Calculated properties

DFT (PBEsol) gives Ti2TaMoNb2C6 (C2) (-1.5% biaxial strain in the (001) plane, other dimensions held) a wavenumber of the lowest-lying optical phonon at the Brillouin zone centre (negative if imaginary) of 122.2 1/cm.

PBEsol+DMFT predicts that TaIrCoAl (R3m) (-3% biaxial strain in the (110) plane, other dimensions held) has a largest lasting magnetic moment of any d shell in the paramagnetic regime of 1.516 Bohr magnetons and a largest equal-time local magnetic moment of any d shell of 1.838 Bohr magnetons.

DFT (PBEsol) gives La2ScAlO6 (R-3) a calculated min. direct gap of 4.383 eV.

HSE06 hybrid DFT gives HfZrC (P3m1) an E_form of -0.73 eV/atom.

r2SCAN meta-GGA predicts that Ti4NiAg (P4/mmm) has an E_form of -0.17 eV/atom.

DFT (PBEsol) predicts that VRh2Pd (P4/mmm) (remark: doubtful: the average over energy may be far from the value at the Fermi level itself, and can even change the other way) has a DOS within ~0.2 eV of E_F of 0.972 states/eV per atom.

r2SCAN meta-GGA predicts that wurtzite indium mononitride (P63mc) (-4.5% biaxial strain in the (10-10) plane) has a strain energy per atom of 45.81 meV atom⁻¹ and a ⟨σ_∥⟩ (tension positive) of -10.26 GPa.

r2SCAN+SOC predicts that Pt3P2 (P-4m2) has an atomic volume of 15.7 A^3/atom.

DFT (PBEsol) predicts that MgAgBi (P63mc) has a DOS within ~0.2 eV of E_F of 0.238 states/eV per atom, a shear modulus (VRH average) of 11.28 GPa, an E_VRH of 31.68 GPa, a C11 of 77.67 GPa, a C12 of 60.16 GPa and a C13 of 36.17 GPa.

rev-vdW-DF2 predicts that Ti3Mo2Pt (P4/mmm) has a DOS within ~0.2 eV of E_F of 1.011 states/eV per atom.

GW (G0W0 from HSE06) predicts that SrCaAuSb (F-43m) (-0.75% uniaxial strain along [100]) has a calculated electronic band gap of 0.72 eV.

PET-OMat-S (machine-learned potential) predicts that Bi2S3 (P21/m) (on the lattice of Bi2Se3) (remark: without LO-TO splitting) has a maximum zone-center phonon frequency (no LO-TO splitting) of 253 1/cm.

r2SCAN meta-GGA predicts that TiNbAu (P4/nmm) (+1.6% uniaxial strain along [100]) has an atomic volume of 17.3 A^3/atom.

DFT (PBEsol) gives Cu2HgGeS2Se2 (Fmm2) a wavenumber of the lowest-lying optical phonon at the Brillouin zone centre (negative if imaginary) of 35.00 1/cm, a directionally averaged lattice thermal conductivity κ_L at room temperature of 1.907 W/(m K) and an isotopically pure lattice thermal conductivity κ_pure at room temperature, averaged over x, y and z of 1.917 W/(m K).

HSE06 hybrid DFT predicts that SrCa3Hg2Ge2 (P-4m2) has an atomic volume of 26.9 A^3/atom.

PET-OMat-S (machine-learned potential) gives V2Nb3N5 (P-6m2) (remark: without LO-TO splitting) a maximum zone-center phonon frequency (no LO-TO splitting) of 668 1/cm.